Computed values

compound	symmetry	system	theory	remark	result
amorphous InGaZnO4 of low density (5.24 g/cm³)	-	In atom (bonded to 5 O; 3.96 Å from the defect) at interstitial H (charge +1; as a hydroxyl; nearest metals Zn at 2.4 Å, Zn at 2.4 Å, In at 2.7 Å, In at 2.7 Å and In at 2.7 Å)	HSE06 on r2SCAN geometries	such values missed their lab check, which had only other elements; a learned potential made the glass	¹¹⁵In quadrupolar coupling constant C_Q 285 MHz
Si(001)-(2×1) surface covered with adsorbed hydrogen	-	band of the symmetric B-H stretch of BH2 bonded to two Si (one mode per cell) at the reacting site after the step BH3(g) + H* → BH2* + H2(g) (at a surface Si atom), 2.4 nm² per periodic cell	rev-vdW-DF2	the product may have lower forms	harmonic vibrational wavenumber ν̃ 2409 cm-1
densified form of amorphous SiO2	-	reaction Si-O + HF → Si-F + H-O of one molecule with one Si-O bond, in the product state after cleavage of one typical Si–O bond (length 1.63 Å, Si–O–Si angle 131°, Si center bound to 4 O, departing O to 2 Si)	r2SCAN+rVV10	the glass is a bond-switching model	atoms-in-molecules (AIM) charge on the Si undergoing attack 3.28 e; Bader charge on the leaving O atom -1.49 e; Bader charge on the F atom of the molecule -0.85 e; Bader charge on the transferred H atom 0.68 e
cyclic CCCH2CH2CCHCH2CH adsorbed on the Ru(0001) surface	-	-	rev-vdW-DF2	this method missed its lab check	formation energy relative to CH4(g) and H2(g) 6.83 eV
clean (-111)-oriented monoclinic HfO2 surface	-	surface Hf atom (bonded to 6 O and 2 H, and to B of the adsorbate; 1.3 Å below the adsorbate-free surface's top heavy atom) beside reacted B2H6 (rearranged), surface concentration Γ = 0.76 nm⁻²	HSE06 ΔSCF on r2SCAN+rVV10 geometries	its lab check passed, but had no case like this; its calibration, in a metal, may not carry over; other products may be lower; less sure for a transition metal in a compound	Hf 4f7/2 BE (vs. E_vac of the adsorbate-free surface, one-point calibration to experiment) 21.65 eV
BeSe	F-43m	laterally shifted antiphase boundary on (110), laterally displaced from the ideal structure	r2SCAN meta-GGA	-	dilatation normal to the fault plane 0.252 Å
HI adsorbed on Mo(321)	-	-	rev-vdW-DF2	-	change in zero-point energy upon adsorption 0.02 eV; sum of net atomic Bader charges over the adsorbate -0.10 e; adsorption-induced work function change at a coverage of one adsorbate per 1.11 nm² -0.35 eV; highest unscaled harmonic adsorbate frequency ω_max 1612 cm-1
beta-N4Si3	P6_3/m	O–P defect pair (O_i–P_Si), lowest-energy structure taken separately for each charge	HSE06 hybrid DFT	the pair may not be bound; not checked against measurements	change in charged-state formation energy at EF = VBM, q = +1, hydrostatic ΔV/V = -1.5% 84 meV; change in charged-state formation energy at EF = VBM, q = +1, hydrostatic ΔV/V = +1.5% -92 meV; change in defect formation energy at +2% biaxial strain in the (001) plane for charge state +1, with the Fermi level at the VBM -349 meV; formation energy at -1% strain under [100] uniaxial stress relative to the unstrained crystal, charge state +1, energetically most favourable orientation, Fermi level at the valence band maximum -29 meV; formation energy at +1% strain under [100] uniaxial stress relative to the unstrained crystal, charge state +1, energetically most favourable orientation, Fermi level at the valence band maximum -170 meV
Zr2PbC	P63/mmc	r2SCAN structure	r2SCAN + SOC + Boltzmann transport with a constant mean free path	not checked against measurements	orbital magnetoresistance with the field perpendicular to the current (three-axis average, field × mean free path = 100 T nm) 3.0 %; orbital magnetoresistance with the field perpendicular to the current (three-axis average, field × mean free path = 1000 T nm) 88 %; orbital contribution to the longitudinal magnetoresistance at Bλ = 100 T nm, averaged over x, y and z 0.55 %; orbital contribution to the longitudinal magnetoresistance at Bλ = 1000 T nm, averaged over x, y and z 11 %
freestanding (100)-oriented film of θ-phase Al2O3 (C2/m, 6 cation layers thick)	-	indexed with a = 11.8 Å, b = 2.9 Å, c = 5.6 Å, (2×1) slab, each surface with 2 adsorbed H2O per 33 Å²	r2SCAN on r2SCAN+rVV10 geometries	not checked against measurements	total energy referenced to the bulk alpha phase (corundum structure, R-3c) and isolated H2O molecules (T = 0 K) 62.3 meV per cation; energy of the crystal that it was cut from relative to the bulk α (corundum, R-3c) phase 54.6 meV per cation
an isolated pair of neutral K and Ga atoms	-	lowest electronic state found, relative to the separate atoms	scalar-relativistic Hartree-Fock	not checked against measurements	pair potential V(r) at r = 1.8 Å 6.622 eV; pair potential V(r) at r = 2 Å 3.737 eV; pair potential V(r) at r = 2.2 Å 2.088 eV; pair potential V(r) at r = 2.4 Å 1.140 eV; pair potential V(r) at r = 2.6 Å 0.622 eV; pair potential V(r) at r = 2.8 Å 0.306 eV